DFT results

Calculations on a surface Mg atom (bonded to 5 O, and to C of the adsorbate; level with the adsorbate-free surface's top heavy atom) beside intact adsorbed hexafluoroacetylacetone (enol) on pristine MgO (100) facet (at a coverage of 0.71/nm²) with PBEsol ΔSCF on r2SCAN+rVV10 geometries (remark: its lab check passed, but had no case like this; its calibration, in a metal, may not carry over; at best metastable, as a reacted form is lower; a bond of the surface opens) yield a BE(Mg 2p3/2) relative to E_vac of the surface prior to adsorption (single-line experimental calibration) of 53.52 eV.
With r2SCAN ΔSCF on r2SCAN+rVV10 geometries, we obtain for a Mg atom (in C7H9MgO3; bonded to C, and to 3 O of the surface) of the adsorbed product of the step O-Mg(EtCp)* + O3 → O-Mg(EtCpO3)* (earlier: Mg(EtCp)2 binds at O-H and loses EtCp as EtCpH) on low-cristobalite SiO₂ (101) facet terminated by single silanols at 4.9/nm² (at a coverage of 0.61/nm²) (remark: its lab check passed, but had no case like this; its calibration, in a metal, may not carry over; the product may have lower forms) a BE(Mg 2p3/2) relative to E_vac of the surface prior to adsorption (single-line experimental calibration) of 56.09 eV.